Computed values

At the r2SCAN level, NaTl₂TmF₆ (C2/m, No. 12) shows a Na-site Vzz of 0.109 ×10²¹ V/m², an asymmetry parameter η of the Na EFG tensor of 0.47, a magnitude of e²qQ/h at the Na site of 0.273 MHz, a frequency of the uppermost Na NQR line of 0.141 MHz, a Tl-site Vzz of -1.92 ×10²¹ V/m² and an asymmetry parameter η of the Tl EFG tensor of 0.26.
According to r2SCAN, BaPt₂GeBi (P2₁/m, No. 11) has a Ba-site Vzz of 3.47 ×10²¹ V/m², an asymmetry parameter η of the Ba EFG tensor of 0.57, a magnitude of e²qQ/h at the Ba site of 19.8 MHz, a frequency of the uppermost Ba NQR line of 10.4 MHz, a Ge-site Vzz of 6.92 ×10²¹ V/m² and an asymmetry parameter η of the Ge EFG tensor of 0.96.